DFT results

According to PBEsol, the (11-20) LaNiSb surface (P6_3/mmc) (4.4 Å thick film) has an ionization potential of 3.79 eV.
According to HSE06, the (010) BaCaO2 surface (Pnma) (5.5 Å thick film) has an ionization potential of 3.33 eV.
According to HSE06, the (010) surface of BeCuGaSe3 (Cm) (7.7 Å film) has an ionization potential of 5.99 eV.
At the r2SCAN level, a (100) slab of BeTl2SiTe4 (~8 Å thick, indexed on the ordered crystal's axes, outermost Te replaced by Se) shows an ionization potential of 5.87 eV.
At the LDA level, the (100) K2Sn3Te5 surface (C2/m) (20.4 Å thick film) shows an ionization potential of 3.92 eV.
According to HSE06, the (001) Sr4GaBi surface (C2/c) (12.3 Å thick film) has an ionization potential of 2.62 eV.
At the PBEsol level, the (010) surface of Cd2SeTe (Cm) (4.5 Å film) shows an ionization potential of 5.70 eV.
According to HSEsol, the (001) Cs2ZrCl4Br2 surface (C2/m) (12.2 Å thick film) has an ionization potential of 7.32 eV.
According to optB86b-vdW, a two-dimensional crystal of WMoS2Se2 (P2/m) (1L nanosheet) (remark: doubtful) has an ionization potential of 6.07 eV.
According to LDA, the (010) MgHg2Se3 surface (Imm2) (12.9 Å thick film) has an ionization potential of 5.80 eV.
According to HSE06+D3, a two-dimensional crystal of TiCl2 (Fmm2) (number of layers: 4) has an ionization potential of 4.46 eV.
At the SCAN+rVV10 level, the (001) InGa2AlS6 surface (C2/c) (6.2 Å thick film) shows an ionization potential of 6.65 eV.
According to TASK, the (110) surface of NaAuC2 (P4/mmm) (7.9 Å film) has an ionization potential of 5.40 eV.
At the HLE16 level, the (010) orthorhombic perovskite BiInO3 surface (Pna2_1) (11.3 Å thick film) shows an ionization potential of 7.01 eV.
At the PBEsol level, the (110) chalcopyrite ZnSnN2 surface (I-42d) (5.0 Å thick film) shows an ionization potential of 5.38 eV.
According to vdW-DF-C09, the (100) HgZnTe2 surface (Pna2_1) (3.8 Å thick film) has an ionization potential of 5.33 eV.
At the rVV10 level, a sheet of Mg2Ga2S2Se3 (P-3m1) (2 layers) shows an ionization potential of 4.98 eV.
Measurements on SnO (P4/nmm) find an ionisation energy of 4.65 eV (film, p-type, measured in air, photoelectron spectroscopy in air). According to r2SCAN+D3(BJ), a two-dimensional crystal of alpha-SnO (1L nanosheet) has an ionization potential of 5.79 eV.
According to HISS, the (110) K2Pd2CoS4 surface (Fmmm) (5.3 Å thick film) (remark: doubtful: this k-mesh is coarse for a metal) has an ionization potential of 3.93 eV.
At the PBEsol level, the (010) Hg3S2Se surface (Cc) (19.0 Å thick film) shows an ionization potential of 5.36 eV.
At the r2SCAN+rVV10 level, the (010) surface of CoPSe (Pca21) (11.1 Å film) shows an ionization potential of 5.49 eV.
According to LDA, the (010) Pb6S2SeTe3 surface (C2/m) (19.7 Å thick film) has an ionization potential of 4.78 eV.
At the HISS level, a two-dimensional crystal of LuSbI6 (C2) (number of layers: 3) shows an ionization potential of 6.87 eV.
At the PBEsol level, the (100) PbO2 surface (Pnma) (4.1 Å thick film) shows an ionization potential of 7.13 eV.